First-principles data

ZnInAsSe (R3m, no. 160) was studied in Boltzmann equation in r²SCAN+rVV10, where its coherence fraction κC/(κP + κC) at 300 K from r2SCAN BTE calculations equals 0.81 %, its anisotropy factor κ_lat(max)/κ_lat(min) at T = 300 K from the BTE with the r2SCAN meta-GGA equals 1.08, its lattice contribution to the thermal conductivity along the least conducting axis at 300 K, calculated by solving the BTE with the r²SCAN functional equals 9.84 W/(m·K), its mean relative spectral width of the phonon modes at 300 K from Boltzmann transport theory at the r²SCAN level equals 1.56 % and its directionally averaged lattice thermal conductivity κL at 300 K from the r2SCAN phonon BTE equals 10.10 W/(m·K).
Within Boltzmann equation in r²SCAN, Ba3Hf2O7 (I4/mmm) is found to have a coherence fraction κC/(κP + κC) at 300 K from r2SCAN BTE calculations of 9.10 %, an anisotropy factor κ_lat(max)/κ_lat(min) at T = 300 K from the BTE with the r2SCAN meta-GGA of 1.89, a lattice contribution to the thermal conductivity along the least conducting axis at 300 K, calculated by solving the BTE with the r²SCAN functional of 2.67 W/(m·K), a mean relative spectral width of the phonon modes at 300 K from Boltzmann transport theory at the r²SCAN level of 2.76 %, a directionally averaged lattice thermal conductivity κL at 300 K from the r2SCAN phonon BTE of 4.26 W/(m·K) and a r2SCAN orientationally averaged lattice thermal conductivity κ_lat for 20 nm grains at 300 K of 2.37 W/(m·K).
Within Boltzmann equation in r²SCAN+rVV10, cinnabar (mercuric sulfide) is found to have a coherence fraction κC/(κP + κC) at 300 K from r2SCAN BTE calculations of 7.38 %, an anisotropy factor κ_lat(max)/κ_lat(min) at T = 300 K from the BTE with the r2SCAN meta-GGA of 1.51, a lattice contribution to the thermal conductivity along the least conducting axis at 300 K, calculated by solving the BTE with the r²SCAN functional of 1.05 W/(m·K), a mean relative spectral width of the phonon modes at 300 K from Boltzmann transport theory at the r²SCAN level of 3.16 % and a directionally averaged lattice thermal conductivity κL at 300 K from the r2SCAN phonon BTE of 1.22 W/(m·K).
Within Boltzmann equation in r²SCAN, Nd2GeO5 (P21/c, no. 14) is found to have a coherence fraction κC/(κP + κC) at 300 K from r2SCAN BTE calculations of 33.73 %, an anisotropy factor κ_lat(max)/κ_lat(min) at T = 300 K from the BTE with the r2SCAN meta-GGA of 1.21, a lattice contribution to the thermal conductivity along the least conducting axis at 300 K, calculated by solving the BTE with the r²SCAN functional of 1.37 W/(m·K), a mean relative spectral width of the phonon modes at 300 K from Boltzmann transport theory at the r²SCAN level of 3.59 % and a r²SCAN-calculated mean κph at 300 K of 1.5 W/(m·K).
Within Boltzmann equation in r²SCAN+rVV10, PdSeS (P212121, no. 19) is found to have a coherence fraction κC/(κP + κC) at 300 K from r2SCAN BTE calculations of 0.59 %, an anisotropy factor κ_lat(max)/κ_lat(min) at T = 300 K from the BTE with the r2SCAN meta-GGA of 9.23, a lattice contribution to the thermal conductivity along the least conducting axis at 300 K, calculated by solving the BTE with the r²SCAN functional of 2.16 W/(m·K), a mean relative spectral width of the phonon modes at 300 K from Boltzmann transport theory at the r²SCAN level of 0.68 % and a directionally averaged lattice thermal conductivity κL at 300 K from the r2SCAN phonon BTE of 12.91 W/(m·K).
orthorhombic Ru2Ge3 was studied in Boltzmann equation in r²SCAN, where its coherence fraction κC/(κP + κC) at 300 K from r2SCAN BTE calculations equals 20.57 %, its anisotropy factor κ_lat(max)/κ_lat(min) at T = 300 K from the BTE with the r2SCAN meta-GGA equals 1.37, its lattice contribution to the thermal conductivity along the least conducting axis at 300 K, calculated by solving the BTE with the r²SCAN functional equals 2.33 W/(m·K), its mean relative spectral width of the phonon modes at 300 K from Boltzmann transport theory at the r²SCAN level equals 1.56 %, its directionally averaged lattice thermal conductivity κL at 300 K from the r2SCAN phonon BTE equals 2.69 W/(m·K) and its r2SCAN orientationally averaged lattice thermal conductivity κ_lat for 50 nm grains at 300 K equals 1.8 W/(m·K).
Within Boltzmann equation in r²SCAN, Ca2Hf7O16 (R-3) is found to have a coherence fraction κC/(κP + κC) at 300 K from r2SCAN BTE calculations of 13.30 %, an anisotropy factor κ_lat(max)/κ_lat(min) at T = 300 K from the BTE with the r2SCAN meta-GGA of 1.01, a lattice contribution to the thermal conductivity along the least conducting axis at 300 K, calculated by solving the BTE with the r²SCAN functional of 4.74 W/(m·K), a mode-averaged phonon linewidth normalized by frequency at 300 K with the r2SCAN meta-GGA of 2.7 % and a r²SCAN-calculated mean κph at 300 K of 4.75 W/(m·K).
Hf2(CN2)N2 (P-3m1, no. 164) was studied in Boltzmann equation in r²SCAN, where its coherence fraction κC/(κP + κC) at 300 K from r2SCAN BTE calculations equals 5.95 %, its anisotropy factor κ_lat(max)/κ_lat(min) at T = 300 K from the BTE with the r2SCAN meta-GGA equals 1.28, its lattice contribution to the thermal conductivity along the least conducting axis at 300 K, calculated by solving the BTE with the r²SCAN functional equals 2.95 W/(m·K), its mean relative spectral width of the phonon modes at 300 K from Boltzmann transport theory at the r²SCAN level equals 3.68 %, its directionally averaged lattice thermal conductivity κL at 300 K from the r2SCAN phonon BTE equals 3.49 W/(m·K) and its r2SCAN orientationally averaged lattice thermal conductivity κ_lat for 20 nm grains at 300 K equals 2.21 W/(m·K).
GaAl3N4 (Pm, no. 6) was studied in Boltzmann equation in r²SCAN, where its coherence fraction κC/(κP + κC) at 300 K from r2SCAN BTE calculations equals 0.00 %, its anisotropy factor κ_lat(max)/κ_lat(min) at T = 300 K from the BTE with the r2SCAN meta-GGA equals 1.42, its lattice contribution to the thermal conductivity along the least conducting axis at 300 K, calculated by solving the BTE with the r²SCAN functional equals 123.05 W/(m·K), its mode-averaged phonon linewidth normalized by frequency at 300 K with the r2SCAN meta-GGA equals 0.2 % and its directionally averaged lattice thermal conductivity κL at 300 K from the r2SCAN phonon BTE equals 142.88 W/(m·K).
Within Boltzmann equation in r²SCAN, thiospinel ZnCo2S4 is found to have a coherence fraction κC/(κP + κC) at 300 K from r2SCAN BTE calculations of 1.27 %, an anisotropy factor κ_lat(max)/κ_lat(min) at T = 300 K from the BTE with the r2SCAN meta-GGA of 1.00, a lattice contribution to the thermal conductivity along the least conducting axis at 300 K, calculated by solving the BTE with the r²SCAN functional of 27.50 W/(m·K), a mode-averaged phonon linewidth normalized by frequency at 300 K with the r2SCAN meta-GGA of 0.5 % and a r²SCAN-calculated mean κph at 300 K of 27.5 W/(m·K).
Within Boltzmann equation in r²SCAN+rVV10, BiTaO4 (Pnna) is found to have a coherence fraction κC/(κP + κC) at 300 K from r2SCAN BTE calculations of 18.70 %, an anisotropy factor κ_lat(max)/κ_lat(min) at T = 300 K from the BTE with the r2SCAN meta-GGA of 1.51, a lattice contribution to the thermal conductivity along the least conducting axis at 300 K, calculated by solving the BTE with the r²SCAN functional of 2.67 W/(m·K), a mean relative spectral width of the phonon modes at 300 K from Boltzmann transport theory at the r²SCAN level of 2.93 % and a directionally averaged lattice thermal conductivity κL at 300 K from the r2SCAN phonon BTE of 3.16 W/(m·K).
ZrAuIn (F-43m, no. 216) was studied in Boltzmann equation in r²SCAN, where its coherence fraction κC/(κP + κC) at 300 K from r2SCAN BTE calculations equals 0.00 %, its anisotropy factor κ_lat(max)/κ_lat(min) at T = 300 K from the BTE with the r2SCAN meta-GGA equals 1.00, its lattice contribution to the thermal conductivity along the least conducting axis at 300 K, calculated by solving the BTE with the r²SCAN functional equals 12.75 W/(m·K), its mode-averaged phonon linewidth normalized by frequency at 300 K with the r2SCAN meta-GGA equals 0.5 % and its directionally averaged lattice thermal conductivity κL at 300 K from the r2SCAN phonon BTE equals 12.75 W/(m·K).